First-principles data

bare (110)-oriented Mo, band of the C-H stretch of CH bonded to two C and three Mo (the lower in wavenumber of 2 such; one mode per cell) at the reacting site after the step Pt(MeCp)Me3 → Pt(MeCp)Me2* + Me*, lateral cell size 1.1 nm² by r²SCAN+rVV10 (remark: such values missed their lab check in r2SCAN+rVV10; other bonds also changed, which the equation doesn't show; the product may have lower forms) -> harmonic wavenumber 2923 cm-1, anharmonic wavenumber (Morse estimate) 2780 cm-1, harmonic wavenumber with D in place of H 2151 cm-1
2×1-reconstructed (100) face of silicon with one hydrogen atom chemisorbed on every dimer atom, band of the O-C stretch of CH3 bonded to O (mixed with the symmetric Hf-O stretch of O bonded to C and Hf; the higher in wavenumber of 2 such; one mode per cell) at the reacting site after the step Si-H* + Hf(OMe)4 → Si-Hf(OMe)3* + MeOH, lateral cell size 1.2 nm² by PBEsol (remark: the product may have lower forms) -> harmonic wavenumber 1225 cm-1
low-cristobalite SiO2(101) (single-silanol coverage: 4.9 nm⁻²), band of the Si-O stretch of O bonded to Hf and Si (mixed with the C-C stretch of CH3 bonded to C; one mode per cell) at the reacting site after the step O-H* + Hf(NEt2)4 → O-Hf(NEt2)3* + HNEt2, lateral cell size 1.6 nm² by PBEsol (remark: such values missed their lab check in r2SCAN+rVV10; the product may have lower forms) -> harmonic wavenumber 1034 cm-1
monoclinic HfO2 in P2_1/c, monoclinic, S_{O}–Ba_{Hf}, charge +4, at a 3-fold site of O, C1 symmetry, local vibrational mode: the 2nd highest of 3, mainly a stretch of O-S by HSE06 at r²SCAN's lattice (remark: its lab check passed, but had no case like this) -> harmonic wavenumber 978 cm-1
β-Si3N4(0001) with OH and NH coverages of 6.0 and 6.0 nm⁻², band of the umbrella of CH3 bonded to Si (3 modes per cell) at the reacting site after the step O-H* + SiMe3(NMe2) → O-SiMe3* + HNMe2, lateral cell size 1.5 nm² by rev-vdW-DF2 (remark: such values missed their lab check in r2SCAN+rVV10; the product may have lower forms) -> harmonic wavenumber (intensity-weighted mean) 1249 cm-1
amorphous InGaZnO4 with 6.9 OH per nm², band of the bend of OH bonded to Ga and In (the higher in wavenumber of 2 such; one mode per cell) at the reacting site before the step O-H* + O-MoO2Cl* → (O)2MoO2* + HCl (earlier: MoO2Cl2 binds at O-H and loses Cl as HCl), 1.2 nm² cell by PBEsol (remark: such values missed their lab check in r2SCAN+rVV10; one small patch, and a learned potential made the glass) -> harmonic wavenumber 1123 cm-1
zinc-blende AlAs in F-43m, cubic, V_{As}–Be_{Al}, charge -1, Cs symmetry, local vibrational mode: the 3rd highest of 3, in a phonon gap by PBEsol at r²SCAN's lattice (remark: its lab check passed, but had no case like this) -> harmonic wavenumber (64-site cell, one k-point) 277 cm-1
bare (0001)-oriented Ru, band of the antisymmetric C-H stretch of CH3 bonded to N (the 2nd highest in wavenumber of 3 such; 7 modes per cell) at the reacting site after the step Ta(NMe2)5 → Ta(NMe2)4* + NMe2*, lateral cell size 1.0 nm² by rev-vdW-DF2 (remark: such values missed their lab check in r2SCAN+rVV10; the product may have lower forms) -> harmonic wavenumber (intensity-weighted mean) 2912 cm-1
2H-MoS2, Re_{Mo}–C_{S}, 2H polytype, at the measured lattice, charge +1, Cs symmetry, local vibrational mode: the 2nd highest of 3, mainly a stretch of Re-C by RPBE -> harmonic wavenumber 615 cm-1
GaN(0001), with OH on three in four of the top Ga atoms and H2O on the rest, band of the O-H stretch of weakly hydrogen-bonded OH bonded to Ga (the lower in wavenumber of 2 such; 5 modes per cell), 1.0 nm² cell by rev-vdW-DF2 (remark: the slab has an unscreened polarization field) -> harmonic wavenumber (intensity-weighted mean) 3524 cm-1